Within HSE06-D3(BJ)//r2SCAN+rVV10 with a ωB97M-V cluster correction, the etch step (*O)3SiF + HF(g) + iPrOH(g) → (*O)2SiF2 + *OH + CH3(CH(CH3)(OH))(g) (HF breaking the Si-O back bond, with iPrOH as the proton's relay) on amorphous SiO2 with 4.1 OH per nm² (at the Si that starts bonded to F at 1.58, O at 1.60, O at 1.61 and O at 1.63 Å, whose 1.61 Å bond breaks, 1.45 nm² cell) (remark: not checked against measurements; one patch of a glass that a learned potential made; one site of one small amorphous model; the reference surface relaxed to a lower form; the surface is metastable, as it has a lower form) is found to have a simultaneous adsorption energy of both reactant molecules (below zero when bound) of -1.43 eV.